With r2SCAN, we obtain for LiTi(CN2)2 (R-3m) a ρ of 2.64 g/cc, an energy relative to the most stable decomposition products of 134 meV/atom and a cohesive energy of 5.68 eV per atom.

With r²SCAN+rVV10, we obtain for Sc₂MnAlBi (No. 10) a ρ of 5.78 g/cc, an energy relative to the most stable decomposition products of 167 meV/atom, a cohesive energy of 4.06 eV per atom and a N(EF) of 0.51 per eV per atom.

With r²SCAN+rVV10, we obtain for AuSbF₂ (No. 5) a ρ of 8.46 g/cc, an energy relative to the most stable decomposition products of 42 meV/atom, a cohesive energy of 3.73 eV per atom and a N(EF) of 0.11 per eV per atom.

Calculations on zinc-blende GeC (F-43m) with r2SCAN yield a ρ of 5.90 g/cc and a cohesive energy of 5.38 eV per atom.

Calculations on BSe (No. 166) with r²SCAN+rVV10 yield a ρ of 4.59 g/cc, an energy relative to the most stable decomposition products of 12 meV/atom and a cohesive energy of 4.73 eV per atom.

With r²SCAN+U, we obtain for γ-Ni₂SiO₄ a ρ of 5.32 g/cc. Measurements on Ni2SiO4 (Fd-3m) find a density of 5.348 g/cm³ (γ (spinel), 296 K, X-ray diffraction).

With r²SCAN+U, we obtain for NbV₂O₆ (No. 12) a ρ of 4.32 g/cc and an energy relative to the most stable decomposition products of 8 meV/atom.

With r2SCAN, we obtain for NbF₃ (No. 87) a ρ of 3.78 g/cc and a cohesive energy of 5.30 eV per atom. Measurements on NbF3 (Pm-3m) find a density of 4.02 g/cm³.